{"formula": "stannite-type Cu2ZnSiTe4", "case": "-3% uniaxial strain along [110]", "xc": "PET-MAD-S 1.6 (machine-learned potential)", "cell volume per atom [Å^3/atom]": 26}
{"formula": "Hf5Si", "sg": "Cmmm", "case": "at 5 GPa", "xc": "MACE-MPA-0 (machine-learned potential)", "cell volume per atom [Å^3/atom]": 19}
{"formula": "Eu-Pd compound EuPd", "sg": "Cmcm, no. 63", "xc": "GGA-PBEsol", "remark": "doubtful: the average over energy may be far from the value at the Fermi level itself, and can even change the other way", "near-Fermi-level density of states (DOS, window half-width ≈ 0.2 eV) [states/eV per atom]": 4.859}
{"formula": "Co-Ag-Al compound Co2Ag3Al2", "sg": "C2/m, no. 12", "xc": "GGA-PBEsol", "near-Fermi-level density of states (DOS, window half-width ≈ 0.2 eV) [states/eV per atom]": 0.643}